DFT results

Task: estimate the DFT (r2SCAN) result for Ge substituting for Al in β1-Cu3Al (space group Fm-3m) (1 in 8).
Answer: cell length a 5.789 Å, average bond length at the dopant site (8 nearest neighbors) 2.494 Å and change in average atomic volume 0.378 %